First-principles data

| Compound | Space group | Method | Crystal density [g/cm³] | Energy above the convex hull of competing phases [meV per atom] |
|---|---|---|---|---|
| tetragonal Rb24Cd7SnI40 | I-4m2 | HSEsol | 4.23 | 28 |